{"formula": "4H-tin(IV) sulfide", "case": "interstitial hydrogen (Hᵢ)", "xc": "the study of a defect (r2SCAN+rVV10, against HSE06's band edges)", "ΔEf of the defect at midgap under optimal growth conditions for its formation [eV]": 0.56}
{"formula": "NbAs2", "sg": "C2/m", "case": "(10-1) surface", "xc": "r2SCAN", "workfunction [eV]": 5.11}
{"formula": "Fe2CoGe", "sg": "F-43m", "xc": "r2SCAN", "D_calc [g/cm^3]": 8.78, "energy relative to the most stable decomposition products [meV per atom]": 48, "cohesion energy [eV atom⁻¹]": 4.57, "density of states at the Fermi level [per eV per atom]": 0.68}
{"formula": "Li2PtO3", "sg": "C2/m", "case": "(021) surface", "xc": "r2SCAN", "remark": "may be polar", "surface energy per unit area [J/m²]": 1.50}